First-principles data

Compound  Case  Functional  Remark  Shortest Mg-O distance (center to ligand) [Å]  Longest Mg-O distance (center to ligand) [Å]  Mg-N distance [Å]  Smallest N-Mg-O angle [degrees]  Largest N-Mg-O angle [degrees]  O-Mg-O angle [degrees]
gaseous Mg(OH)(dmap)⁻  doublet, anion of: (1-dimethylamino-2-propoxo)(hydroxo)magnesium  ωB97X-D3(BJ)  the ion is at best metastable  1.897  1.925  2.259  82  95  123